crystal	symmetry	system	observed	theory	result
Pt	Fm-3m	+1.5% uniaxial strain along [110]	unstrained Pt (Fm-3m): density = 21.4 g/cm³ (at STP)	PBEsol	calculated density 21.48 g/cm³; avg. NN distance rNN 2.759 Å; smallest first-neighbour distance of platinum 2.759 Å; maximum first-shell bond length around platinum 2.812 Å; average lateral strain -0.592 %
rock-salt ClNa	Fm3̄m	pressure: 6 GPa	ClNa (rock salt, Fm-3m) at ambient pressure: longitudinal speed of sound = 4.528 km/s (297 K, Hill average from single-crystal constants, resonance), transverse speed of sound = 2.605 km/s (297 K, Hill average from single-crystal constants, resonance), Debye temperature = 281 K; ClNa (rocksalt, Fm-3m) at ambient pressure: Poisson's ratio = 0.26	LDA	VRH Poisson's ratio 0.318; longitudinal wave speed cL in a polycrystal 5.801 km/s; transverse sound velocity vt of the polycrystalline aggregate 2.998 km/s; θD from the mean sound velocity 381.9 K
cubic AsB	F4̄3m	-	-	LDA	conduction-band effective mass 0.29 mₑ
C₃MoTa₂	P3̄m1	-	-	PBEsol	lowest q = 0 optical phonon frequency ν_opt (minus sign if imaginary) 106.6 cm⁻¹
Al₃Ti	Cmmm	-	-	WC	atomic volume 15.9 Å^3/atom
AgO₃Ta	R3̄c	-	-	PET-OMAD-S (machine-learned potential)	Voigt–Reuss–Hill shear modulus 72.84 GPa; E_Hill 194.0 GPa; maximum zone-centre vibrational frequency of the computational cell 884.5 cm⁻¹; VRH Poisson's ratio 0.332; longitudinal wave speed cL in a polycrystal 5.557 km/s; transverse sound velocity vt of the polycrystalline aggregate 2.790 km/s
C₂NTaZr₂	P3m1	-	-	r2SCAN	lowest q = 0 optical phonon frequency ν_opt (minus sign if imaginary) 97.41 cm⁻¹
hcp Y	P6₃/mmc	(112̄0)-plane biaxial strain: +1.5%	-	PBE+rVV10L	N(E) within ~0.2 eV of EF 2.032 states/eV per atom; mean Fermi velocity ⟨vF⟩ 2.501 10⁵ m/s; direction-averaged Drude plasma frequency 3.867 eV; ⟨ρλ⟩ (orientational average) 10.49 10⁻¹⁶ Ω m²; elastic strain energy 3.906 meV per atom; mean biaxial stress (tension positive) 1.280 GPa
Ag₂B₂CY	I4/mmm	-	-	r2SCAN	heat of formation -0.14 eV per atom
Al₂AsBP₂	I4̄m2	-	-	PET-OMat-S+D3(BJ) (machine-learned potential)	bulk modulus B0 100 GPa
CNRuTi	P3m1	lattice parameters set to TiNbCN values	-	AM05	N(E) within ~0.2 eV of EF 0.472 states/eV per atom; mean Fermi velocity ⟨vF⟩ 3.279 10⁵ m/s
zinc-blende AlP	-	uniaxial strain ε = +2% along [111]	unstrained AlP (F-43m): band gap = 2.45 eV (300 K)	B3LYP	calculated electronic band gap 2.91 eV